Simulation summary

crystal, space group, case, method, remark, result
SrMgPdSi2, I-4m2, "neutral Pd vacancy defect, 25-atom cell", DFT-r2SCAN, -, electronic DOS in a window of about ±0.4 eV centered on the Fermi energy 0.310 states/eV per atom
(010)-oriented TiV2C2 surface, Immm, 6.0 Å film, DFT-HSE06, doubtful: it includes the strain energy of another functional's geometry, specific surface energy 2.41 J/m²
PbRu2ZrO6, R3, "neutral Pb vacancy defect, 40-atom cell, from the pure elements", DFT-PBEsol, doubtful, ΔE_f 0.72 eV
(110)-oriented BaCu4P2 surface, C2/m, 11.4 Å film, DFT-HSE06, -, calculated electronic band gap 0.00 eV
(10-10)-oriented Mg3Y3AgZn2 surface, P-62m, 6.5 Å film, DFT (LDA), -, calculated electronic band gap 0.00 eV
Ba4LaO5, I4, "F-on-O substitution (next to 5 Ba and 1 La), 1 in 15", DFT-HSE06, -, electronic DOS in a window of about ±0.4 eV centered on the Fermi energy 0.215 states/eV per atom
Cd2HgS2Se, Cmc21, -, Stillinger-Weber (force field), -, average volume per atom 25.9 Å³ per atom
(100)-oriented Cd2Hg2ZnS5 surface, I-4m2, 8.1 Å film, DFT-PBEsol, -, ionization potential 5.72 eV
Hf3NbV8, Cm, "neutral Hf vacancy (next to 3 Hf, 1 Nb and 12 V), 36-atom cell, from the pure elements", MACE-MPA-0 (machine-learned potential), -, ΔE_f 3.53 eV
Ca6LaTe8, I4/mmm, "neutral Te vacancy defect (5-fold site), 30-atom cell, from the pure elements", DFT-r2SCAN, -, ΔE_f 1.04 eV
Co4In3Sn4Pb, Amm2, -, vdW-DF-cx, -, electronic DOS in a window of about ±0.4 eV centered on the Fermi energy 0.791 states/eV per atom
Pd3Cu3Au2, Cmmm, -, EAM (force field), doubtful: the cell and its end members may not have kept one structure, alloy formation enthalpy from the Cmmm parent compounds Pd3Cu5 and Pd3Au5 -56.51 meV atom⁻¹
Ru4AuAl5, P4/mmm, -, PET-OMat-S (machine-learned potential), -, enthalpy of formation -0.62 eV atom⁻¹
Zr3RhCo2Ga3, P-62m, -, DFT-PBEsol, -, average volume per atom 15.6 Å³ per atom
TaNb5W2, I4/mmm, "(100) surface, 11.4 Å film", SG4, -, E_vac − E_F 4.53 eV
Zr2ZnO, Cmcm, -, DFT-HSE06, -, enthalpy of formation -1.40 eV atom⁻¹
(10-10)-oriented Nb2Co3Sn surface, P63/mmc, 12.9 Å film, DFT-PBEsol, -, specific surface energy 2.78 J/m²
Sc3PtGa5, P-62m, "neutral Ga-on-Sc antisite, 27-atom cell", r2SCAN+SOC, -, electronic DOS in a window of about ±0.4 eV centered on the Fermi energy 0.261 states/eV per atom
(100)-oriented ZrIn2Ga surface, I4/mmm, 8.2 Å film, WC, doubtful: it includes the strain energy of another functional's geometry, specific surface energy 1.42 J/m²
Zr7TaC4N4, Pm, "Hf-on-Zr substitution (site 5 of 7), 7.14% Hf", r2SCAN+SOC, -, electronic DOS in a window of about ±0.4 eV centered on the Fermi energy 0.289 states/eV per atom
ScAgP2Se6, P-31c, "sheet, 4 layers", r2SCAN+D3(BJ), -, electron affinity χ 4.08 eV
InAl3P4, R3m, "Ti-on-In substitution, 1 in 4", DFT-HSE06, doubtful: it includes the strain energy of another functional's geometry, substitution energy -0.19 eV
Ag4Hg2Sn2Se3STe4, Cm, -, vdW-DF-cx, doubtful: it includes the strain energy of another functional's geometry, alloy formation enthalpy from the Fmm2 parent compounds Ag2HgSnSe2Te2 and Ag2HgSnS2Te2 -0.785 meV atom⁻¹
Ba2Hf3O8, C2/m, "P-on-O substitution (site 1 of 3), 1 in 16", DFT-PBEsol, -, substitution energy 6.42 eV
B5N3P2, Imm2, "Si-on-B substitution (next to 4 N), 1 in 35", AM05, doubtful: it includes the strain energy of another functional's geometry, substitution energy 1.71 eV
ScTi3, Pmmn, "neutral Sc antisite on the Ti site (site 1 of 2), 32-atom cell, Ti-rich", vdW-DF, doubtful: it includes the strain energy of another functional's geometry, ΔE_f 0.12 eV
YSb4Te7, P-3m1, "Sn substituting for Sb (3-fold site), 1 in 12", DFT (LDA), doubtful: it includes the strain energy of another functional's geometry, substitution energy -0.86 eV
ScMnO3, P21/c, "S-on-O substitution (site 1 of 3), 1 in 24", DFT (LDA), not the ground state, total spin magnetic moment of the cell 32 Bohr magnetons; maximum atom-resolved spin moment 3.861 Bohr magnetons
(010)-oriented Pd3As2 surface, Ibam, 15.4 Å film, DFT-PBEsol, -, electronic DOS in a window of about ±0.2 eV centered on the Fermi energy 0.382 states/eV per atom
La2Ir4RhGe3, C222, "Ag-on-Ir substitution (site 1 of 3), 1 in 12", HSEsol, -, electronic DOS in a window of about ±0.4 eV centered on the Fermi energy 0.460 states/eV per atom
Fe4RuCoAl6, Cmmm, -, DFT-r2SCAN, -, average volume per atom 12.1 Å³ per atom
SrPd2InSn, P4/nmm, -, TASK, -, electronic DOS in a window of about ±0.2 eV centered on the Fermi energy 0.479 states/eV per atom